| Crystal | Symmetry | Case | Theory | Result |
|---|---|---|---|---|
| In₄N₂PSb | Cm | - | DFT-PBEsol | density of states within about 0.2 eV of the Fermi level 0.209 states/eV per atom; shear modulus (Hill average) 24.13 GPa; Young's modulus (Hill average) 65.03 GPa; Poisson's ratio (Hill average) 0.347; Vickers hardness (empirical estimate) 3.643 GPa; longitudinal speed of sound in a polycrystal 4.119 km/s |
| NiAs-type CoSb | P63/mmc | - | DFT-PBEsol | density of states within about 0.2 eV of the Fermi level 0.632 states/eV per atom; mean Fermi velocity 5.052 10⁵ m/s; shear modulus (Hill average) 76.16 GPa; Young's modulus (Hill average) 195.9 GPa; elastic constant C11 229.8 GPa; elastic constant C12 120.4 GPa |
| PdSbAs | Pmn2₁ | (001)-plane biaxial strain: -0.8% | r2SCAN+SOC | density of states within about 0.2 eV of the Fermi level 0.373 states/eV per atom; energy relative to the unstrained cell 1.750 meV/atom; mean in-plane stress, positive in tension -1.650 GPa |
| CoAgSn₂ | P3̄m1 | - | DFT-HSE06 | density of states within about 0.2 eV of the Fermi level 0.437 states/eV per atom; mean Fermi velocity 8.099 10⁵ m/s |